Calculations on Ni(PF3)4 adsorbed on Al/Ni-terminated NiAl(110) precovered with 1.8 PF3 per nm² (1.64 nm² cell) with rev-vdW-DF2 yield a Ni-P bond length within the adsorbate of 2.10 Å and a F-P bond length within the adsorbate of 1.58 Å.